{"compound": "LiLa2CuO2S2", "space_group": "P-4m2, #115", "system": "biaxial ε∥ = -0.8%, (100) plane", "method": "HISS", "calculated smallest direct gap [eV]": 3.777}
{"compound": "Ge3Si5", "space_group": "R3m, #160", "system": "+1.6% uniaxial strain parallel to [0001]", "method": "PET-OMAD-S (machine-learned potential)", "remark": "without LO-TO splitting", "highest zone-center phonon frequency [cm-1]": 480}